## GaTe(20-1) with an Al(110) overlayer
r2SCAN+rVV10 with HSE06 band edges results
remark: this method failed a lab check: a barrier's change between two metals on one substrate
Schottky barrier Φ_n: 0.646 eV
Schottky barrier Φ_p: 1.00 eV
expt.: Al on GaTe: Schottky barrier for holes = 0.72 eV ((0001) face, laterally homogeneous contact)

## vertical PbO/GaGeTe heterostructure of monolayers
r2SCAN+rVV10 with HSE06 band edges results
conduction-band offset (PbO minus GaGeTe): 1.89 eV

## KZnF3(100)/InP(100) heterointerface, coincidence cell 2
r2SCAN+rVV10 with HSE06 band edges results
valence-band offset (KZnF3 minus InP): -3.31 eV
conduction-band offset (KZnF3 minus InP): 1.68 eV

## monoclinic HfO2(11-1)/SiC2N4(100) interface
r2SCAN+rVV10 results
shortest distance across the interface: 1.63 Å

## R-3 ZnTiO3(10-14) on Fm-3m SrO(100), fit 2
r2SCAN+rVV10 with HSE06 band edges results
valence-band offset (ZnTiO3 minus SrO): -2.21 eV
conduction-band offset (ZnTiO3 minus SrO): -2.22 eV

## SrSn(010)/HoMg(100) interface
r2SCAN+rVV10 results
work per unit area to separate the interface into two free surfaces: 1.14 J/m2
shortest distance across the interface: 3.12 Å
contact potential difference V_CPD: -0.872 eV

## SrNi4Sn2 [No. 140]
r²SCAN results
volume per atom: 16.9 Å^3/atom

## Pt3Te4(0001)/fcc Co(110) interface
r2SCAN+rVV10 results
work per unit area to separate the interface into two free surfaces: 1.97 J/m2
shortest distance across the interface: 2.54 Å
contact potential difference V_CPD: 0.180 eV

## RbLuSe2(0001)/GaAs(111)A interface, coincidence cell 2
r2SCAN+rVV10 results
work per unit area to separate the interface into two free surfaces: 0.343 J/m2
shortest distance across the interface: 3.58 Å
interface dipole potential: -2.19 eV

## Si(100)/ZnO(11-20) interface
r2SCAN+rVV10 results
work per unit area to separate the interface into two free surfaces: 1.94 J/m2
shortest distance across the interface: 1.71 Å
interface dipole potential: 0.491 eV

## P63/mmc Ru(0001) on P21 Te2O5(001)
r2SCAN+rVV10 results
shortest distance across the interface: 2.03 Å
interface dipole potential: -0.786 eV

## Co2Si(100)/Fe(110) interface
r2SCAN+rVV10 results
shortest distance across the interface: 2.22 Å
contact potential difference V_CPD: -0.606 eV

## GaSb/InAs0.875Sb0.125 heterojunction, (001) orientation, at the in-plane lattice constant of GaSb
HSE06 with spin–orbit coupling results
conduction-band offset (InAs0.875Sb0.125 minus GaSb): -0.870 eV
valence-band offset (GaSb minus InAs0.875Sb0.125): 0.416 eV
theoretical E_g(GaSb): 0.589 eV
theoretical E_g(InAs0.875Sb0.125): 0.135 eV

## LiRhO2(10-14)/cubic GeTe(100) interface
r2SCAN+rVV10 results
work per unit area to separate the interface into two free surfaces: 1.38 J/m2
shortest distance across the interface: 1.93 Å
interface dipole potential: -0.214 eV

## TiAlN2(001) [rock salt (100)]/Al(100) interface
r2SCAN+rVV10 results
work per unit area to separate the interface into two free surfaces: 1.81 J/m2
shortest distance across the interface: 2.15 Å
contact potential difference V_CPD: -2.67 eV

## Pt(100)/TlCl(100) interface
r2SCAN+rVV10 results
remark: this method failed a lab check: work of separation
work per unit area to separate the interface into two free surfaces: 0.908 J/m2